TlHF2 (space group I4/mcm, #140), (100) surface plane, film thickness 8.8 Å
functional: PBEsol
valence band maximum below the vacuum level: 6.85 eV

Rb2PdI6 (space group I4/m), (101) surface, 6.3 Å film
functional: mTASK
valence band maximum below the vacuum level: 5.85 eV

ordered In0.2Ga0.4Al0.4N (space group I4mm, #107), (110) surface plane, film thickness 8.6 Å
functional: HSE12
valence band maximum below the vacuum level: 5.07 eV

In2GaPSb2 (space group I-4m2, #119), (100) surface plane, film thickness 8.7 Å
functional: HSE06
valence band maximum below the vacuum level: 4.93 eV

ordered AgAlS0.5Se1.5 (space group C2, #5), (100) surface plane, film thickness 10.8 Å
functional: PBEsol
valence band maximum below the vacuum level: 6.22 eV

KBH4 (space group P42/nmc, #137), (100) surface plane, film thickness 4.6 Å
functional: LAK
valence band maximum below the vacuum level: 7.08 eV

Fr2Te3 (space group Cmc21, #36), (110) surface plane, film thickness 13.9 Å
functional: HSE12
valence band maximum below the vacuum level: 4.53 eV

PbSnSe2 (space group P4/nmm, #129), (100) surface plane, film thickness 8.5 Å
functional: LDA
valence band maximum below the vacuum level: 4.64 eV

Cd3Hg2S4Te (space group Imm2), (010) surface, 8.5 Å film
functional: r²SCAN
valence band maximum below the vacuum level: 5.25 eV

orthorhombic perovskite CdSnO3, (100) surface plane, film thickness 8.4 Å
functional: HSEsol
valence band maximum below the vacuum level: 7.33 eV

BaMgAsF, (100) film, about 11 Å thick (on the ordered crystal's own axes), with Bi for the outermost As
functional: HLE16
valence band maximum below the vacuum level: 3.80 eV

ZnInPS (space group R3m, #160), (11-20) surface plane, film thickness 16.0 Å
functional: r²SCAN
valence band maximum below the vacuum level: 5.59 eV

ScNbCo2Sb2 (space group Pmn21, #31), (010) surface plane, film thickness 8.4 Å
functional: r2SCAN+rVV10
valence band maximum below the vacuum level: 4.41 eV

MgTiN2 (space group R-3m), (11-20) surface, 4.5 Å film
functional: HSE06
valence band maximum below the vacuum level: 4.35 eV

ordered Hg0.5Zn0.5Se0.5Te0.5 (space group P3m1, #156), (11-20) surface plane, film thickness 4.3 Å
functional: HSE06
valence band maximum below the vacuum level: 6.06 eV

Ga2AlP2Sb (space group Imm2, #44), (010) surface plane, film thickness 12.0 Å
functional: PBEsol
valence band maximum below the vacuum level: 4.65 eV

Cs2SnCl2I2 (space group I4/mmm, #139), (100) surface plane, film thickness 13.8 Å
functional: HSE12s
valence band maximum below the vacuum level: 5.11 eV

ordered Cd0.8Hg0.2Se0.2Te0.8 (space group Imm2, #44), (100) surface plane, film thickness 9.1 Å
functional: mTASK
valence band maximum below the vacuum level: 5.49 eV

Cs2KRhF6 (space group Fm-3m, #225), (110) surface plane, film thickness 9.6 Å
functional: vdW-DF3-opt2
valence band maximum below the vacuum level: 4.58 eV

Ge3Si (space group Pmc21), (010) surface, 6.9 Å film, hydrogen-capped
functional: HSE06
valence band maximum below the vacuum level: 4.84 eV

K2TiBr4I2 (space group C2/m, #12), (001) surface plane, film thickness 6.2 Å
functional: PBEsol
valence band maximum below the vacuum level: 5.95 eV

AgZnGaS3 (space group Cm, #8), (010) surface plane, film thickness 3.8 Å
functional: HSE06
valence band maximum below the vacuum level: 6.51 eV

BeCd2SeTe2 (space group Imm2, #44), (010) surface plane, film thickness 4.3 Å
functional: HSE06
valence band maximum below the vacuum level: 5.36 eV

CaAl2Se4 (space group I422), (100) surface, 11.2 Å film
functional: HISS
valence band maximum below the vacuum level: 7.12 eV

BiInTe3 (space group P21/m, #11), two-dimensional structure, 1L
functional: HSE06+D3
valence band maximum below the vacuum level: 5.54 eV

LaRhNP (space group P4/nmm, #129), (100) surface plane, film thickness 3.9 Å
functional: mBEEF
valence band maximum below the vacuum level: 3.10 eV

SrMgSn (space group Pnma, #62), (001) surface plane, film thickness 8.7 Å
functional: PBEsol+D3(BJ)
valence band maximum below the vacuum level: 1.85 eV

Ag2HgGeSeTe3 (space group Cm), (010) surface, 8.9 Å film
functional: vdW-DF2
valence band maximum below the vacuum level: 5.56 eV

BaZrN2, (100)-oriented film, thickness: approx. 10 Å
functional: vdW-DF3-opt1
valence band maximum below the vacuum level: 2.94 eV

V2TiO5 (space group Cmcm, #63), (001) surface plane, film thickness 9.7 Å
functional: r2SCAN+D3(BJ)-ATM
valence band maximum below the vacuum level: 3.83 eV

RbLi2F3 (space group I4/mmm, #139), (100) surface plane, film thickness 7.7 Å
functional: r²SCAN
valence band maximum below the vacuum level: 7.20 eV

In4AlP2As3 (space group Cm), (010) surface, 8.4 Å film
functional: rMS-RPBEl
valence band maximum below the vacuum level: 5.12 eV